First-principles data

crystal; space group; method; remark; result; experiment
TlCo3O6; Cmcm, orthorhombic; r2SCAN; -; computed bandgap energy 0.27 eV; -
Mg12GeAs3N4; Im-3m, cubic; r2SCAN; -; magnetic moment 0.00 μB per atom; -
W3Si5B; Cmcm; r2SCAN; -; "G 183 GPa; E-modulus 440 GPa"; -
TiC; P63/mmc, hexagonal; r2SCAN; -; "G 163 GPa; E-modulus 404 GPa"; "TiC (Fm-3m): shear modulus = 183 GPa (polycrystal, 298 K); TiC (fcc, Fm-3m): Young's modulus = 451 GPa"
ScNi3Cu2; P213; r2SCAN; -; "G 76 GPa; E-modulus 198 GPa"; -
Cu2Cd5GaS8; P-42m; r2SCAN; the magnetic order is undecided; magnetic moment 0.06 μB per atom; -
Zn2Ni11O13; Immm, orthorhombic; r2SCAN+U; -; cell volume per atom 9.2 Å³ per atom; -
ThSnO2F2; P4mm; optB86b-vdW; -; cell volume per atom 16.8 Å³ per atom; -